We ran PBEsol on WTi₂TaC₄ in R3m and found that its DOS within ~0.2 eV of EF is 0.336 states/eV per atom, its G_VRH is 212.4 GPa, its Hill-averaged Young's modulus is 519.8 GPa, its second-order elastic constant C11 is 591.3 GPa, its second-order elastic constant C12 is 154.3 GPa and its second-order elastic constant C13 is 196.6 GPa.
We ran r2SCAN+SOC on Mg₄ZnSn in P4/mmm and found that its DOS within ~0.2 eV of EF is 0.328 states/eV per atom.